{"formula": "reaction of Si(CH3)3(OSiH3) with H2O in water to give Si(OH)(CH3)3 and SiH3(OH)", "case": "in pure water, 1 M undissociated molecules, continuum solvation only", "xc": "ωB97M-V/C-PCM//B3LYP-D4", "remark": "checked against only a few measurements", "Gibbs free energy of reaction at 25 °C [kJ mol⁻¹]": 8.1}
{"formula": "aqueous reaction H2O + H6O9Si3 (SMILES O[Si]1(O)O[Si](O)(O)O[Si](O)(O)O1) → Si(OH)3(OSi(OH)2(OSi(OH)3))", "case": "in pure water, 1 M undissociated molecules, continuum solvation only", "xc": "DLPNO-CCSD(T)/CBS//B3LYP-D4 plus ωB97M-V/SMD solvation", "remark": "checked against only a few measurements", "Gibbs free energy of reaction at 25 °C [kJ mol⁻¹]": 23.6}